* BiGaTi2S6 in P21/m: r²SCAN ΔEf -1.09 eV atom⁻¹
* LiO6Si2V in C2/c: r2SCAN+U conduction-band effective mass 46.00 m_0
* Ca3N8O6P6 in P-3: r²SCAN density-of-states mass of conduction electrons 0.96 m_0, 300 K effective density of conduction-band states NC 2.4e+19 cm^-3, energy of the next conduction band above the lowest one 0.57 eV, effective mass of a hole (m*h) 1.6 m_0, m*_DOS,h 2.8 m_0, valence band effective density of states Nv at 300 K 1.2e+20 cm^-3
* NiHf8Te6 in Pmmn: r²SCAN average net Bader charge per Ni atom -2.16 e, average net Bader charge per Hf atom 1.13 e, average net Bader charge per Te atom -1.15 e
* AgBaCeSSe2 in Cmcm: HSE calculated band gap Eg 2.33 eV
* Be13Tb in Fm-3c: r²SCAN reflectivity for light of wavelength 450 nm 43 %, reflectivity for light of wavelength 550 nm 48 %, reflectivity for light of wavelength 633 nm 48 %, reflectivity for light of wavelength 650 nm 48 %
* In2PPt8 in P4/mmm: r²SCAN number of electrons in occupied 3p states per P atom 3.5, P 3p-band center vs. EF (occupied states) -6.18 eV
* Mg3Pt2Sc3 in P-62m: r²SCAN number of electrons in occupied 3d states per Sc atom 2.0, Sc 3d-band center vs. EF (occupied states) -2.03 eV, number of electrons in occupied 5d states per Pt atom 9.1, Pt 5d-band center vs. EF (occupied states) -3.73 eV
* NNiZr2 in Cmcm: r²SCAN elastic constant C44 67.6 GPa, elastic constant C55 94.6 GPa, elastic constant C66 31.0 GPa
* Ag6Zn2Al3 in R-3m: r²SCAN N_4d(EF) of Ag in states/(eV·Ag atom) 0.053, N_3d(EF) of Zn in states/(eV·Zn atom) 0.005, N_3p(EF) of Al in states/(eV·Al atom) 0.31
* MnNi8 in I4/mmm: r²SCAN N_3d(EF) of Mn in states/(eV·Mn atom) 0.22, N_3d(EF) of Ni in states/(eV·Ni atom) 0.80
* Sc4FeAg3 in P4/mmm: r²SCAN m(Fe) 2.37 Bohr magnetons
* Ba2SrTe3 in P-3m1: r2SCAN+rVV10 shear modulus μ 19.8 GPa, Young's modulus E 49.8 GPa, Poisson ratio (ν) 0.25, D_calc 5.02 g/cm3, incompressibility K 33.7 GPa, universal anisotropy 1.4
* Al3N3Sc4Y2 in C2/c: r²SCAN NN Sc–N separation 2.18 Å, NN Y–N separation 2.50 Å, shortest Al–Al bond length 2.84 Å
* CaGeZn in P63/mmc: r²SCAN NN Zn–Ge separation 2.46 Å, NN Ca–Zn separation 3.21 Å
* CuPTi in Pnma: r²SCAN N_3d(EF) of Ti in states/(eV·Ti atom) 0.51, N_3d(EF) of Cu in states/(eV·Cu atom) 0.050, N_3p(EF) of P in states/(eV·P atom) 0.058